Computed values

GePbCSn [R3m], (11-20) surface, 4.1 Å film; PW91+SOC; electron affinity 4.02 eV
InSb3Se3Te3, neutral point defect Te_Se (site 2 of 3) in a sheet, 20-atom cell; r²SCAN; electron affinity 4.64 eV
CsRbO2 [Imm2], (100) surface, 6.3 Å film; PBE+D4; electron affinity 1.33 eV
ordered Sb2Se1.5Te1.5 [C2/m], 2D form, 2 layers; PBE+D3; electron affinity 4.35 eV
MgGeN2 (11-20) surface [P3m1], 8.0 Å film; PBEsol; electron affinity 4.17 eV
As2Se3 [P2_1/c], 2D form, 2 layers; LDA; electron affinity 4.30 eV
B2CSe [R3m], 2D form, 2 layers; PBE (remark: doubtful); electron affinity 3.41 eV
ordered InTe0.5Se0.5 [R3m], 2D form, 1 layer; PBEsol+D3(BJ) (remark: doubtful); electron affinity 3.73 eV
GeTe, (11-20) film, about 13 Å thick, with Sn for the outermost Ge; rev-vdW-DF2; electron affinity 4.13 eV
MgSiO3 [C2/m], (100) surface, 12.6 Å film; LAK; electron affinity 2.83 eV
β-GaS [P63/mmc], sheet, 4 layers; LDA; electron affinity 4.31 eV
TiAsCl [P3m1], 2D form, 1 layer; PBEsol (remark: doubtful); electron affinity 4.59 eV
α-quartz SiO2 [P3221], (0001) surface, 9.1 Å film; TPSS; electron affinity 4.43 eV [experiment: SiO2 (amorphous): electron affinity = 0.9 eV (298 K)]
Ga3PBi2 (100) surface [Imm2], 4.2 Å film; PBEsol; electron affinity 3.72 eV
MgZnO2 [Pmc21], (010) surface, 5.6 Å film; revPBE+D3(BJ); electron affinity 3.15 eV
AlTlPAs (11-20) surface [P3m1], 10.3 Å film; PBEsol; electron affinity 4.37 eV